DFT results

V2CS2 (R-3m), Se substituting for S, 1 in 14 by HSE06+D3(BJ) (remark: doubtful: it includes the strain energy of another functional's geometry) -> energy of substitution 0.4 eV